Calculated properties

[DFT (r2SCAN)] TiSi2 (Cmcm), isolated 2.93 nm thick (010) slab, 21 atomic layers, both faces Si-terminated and cut 1.99 Å above the next Ti layer (remark: not checked against measurements): excess energy over the bulk crystal (0 K, surplus atoms referred to diamond Si) = 0.116 eV/atom, excess energy per nominal surface area (0 K, surplus atoms referred to diamond Si) = 1.92 J/m²